First-principles data

When a neutral Te vacancy in Mo2SSe2Te (Pmn21) (24-atom cell, from the pure elements) is calculated with hybrid DFT (HSE06) (remark: doubtful: it includes the strain energy of another functional's geometry), the formation energy is 2.21 eV.

We ran WC on a Se-on-O substitution (Se$_{O}$) in layered lithium niobite (doped with 25% selenium) and found that its calculated largest energy gap near the Fermi level is 0.911 eV and its calculated occupied-unoccupied gap is 0.911 eV.

When the (001) surface plane of monoclinic Ba$_{2}$InTe$_{4}$ (P2$_{1}$/m, monoclinic) (9.3 Å thick layer) is calculated with DFT-PBEsol (remark: doubtful), the WF is 3.01 eV.

We ran r²SCAN+rVV10 on the (110) surface plane of monoclinic Ag$_{2}$PdO$_{2}$ (C2/m, monoclinic) (5.6 Å thick layer) and found that its conduction band minimum below the vacuum level is 5.20 eV.

When tetragonal ZrIn$_{2}$Al (I4/mmm, tetragonal) is calculated with hybrid DFT (HSE06), the calculated E$_{g}$ is 0.00 eV.

We ran DFT (r2SCAN) on Co2Ag (P-3m1) and found that its density of states within about 0.2 eV of the Fermi energy is 0.630 states/eV per atom, its near-E$_{F}$ spin polarization is -57.39 % and its maximum atom-resolved spin moment is 1.995 μ_B.

We ran PET-OMat-S (machine-learned potential) on a Sn-on-Bi substitution (Sn$_{Bi}$) in monoclinic SrAgBiSe$_{3}$ (P2$_{1}$/m, monoclinic) (1 out of 4) and found that its substitutional energy is 0.23 eV.

When a neutral missing Sc atom (v$_{Sc}$) in tetragonal LaScPd$_{6}$ (P4/mmm, tetragonal) (32-atom host supercell, chemical potentials taken from the elemental phases) is calculated with r²SCAN+SOC, the formation energy is 5.06 eV.

We ran DFT (r2SCAN) on the (110) surface plane of tetragonal In$_{2}$SbTe (P4/mmm, tetragonal) (6.1 Å thick layer) and found that its surface energy per unit area is 0.23 J/m².

When monoclinic SrMg$_{2}$Ti$_{2}$O$_{7}$ (Cm, monoclinic) is calculated with DFT-PBEsol, the formation energy per atom is -2.99 eV atom⁻¹.

When a neutral missing Al atom (v$_{Al}$) (site 1 of 2) in rhombohedral In$_{2}$AlN$_{3}$ (R3, rhombohedral) (supercell size: 24 atoms) is calculated with DFT (r2SCAN), the average outward displacement of the defect's nearest neighbors is 0.378 Å and the maximum change in position of a host atom is 0.473 Å.

When the (11-20) surface plane of rhombohedral Ga$_{2}$Al$_{2}$N$_{3}$P (R3m, rhombohedral) (8.2 Å thick layer) is calculated with r²SCAN+SOC, the conduction band minimum below the vacuum level is 3.71 eV.

When the (010) surface of Ru3Pt2Ag (Cm) (5.4 Å film) is calculated with hybrid DFT (HSE06), the WF is 4.90 eV.

We ran hybrid DFT (HSE06) on the (100) surface of CaZn2GaAl (Imm2) (12.2 Å film) (remark: doubtful) and found that its density of states within about 0.2 eV of the Fermi energy is 0.344 states/eV per atom.

We ran PET-OMAD-S (machine-learned potential) on tetragonal Sr$_{2}$PdAg$_{3}$Zn$_{4}$ (P-4m2, tetragonal) and found that its isotropic shear modulus μ (Hill approximation) is 12.43 GPa, its VRH Young's modulus is 34.96 GPa, its c$_{11}$ is 83.44 GPa, its c$_{12}$ is 39.26 GPa, its c$_{13}$ is 62.15 GPa and its c$_{33}$ is 77.71 GPa.

We ran OFR2 on a neutral Ta-on-W antisite in TaWMo3N5 (P3m1) (40-atom cell) and found that its density of states within about 0.4 eV of the Fermi energy is 0.457 states/eV per atom.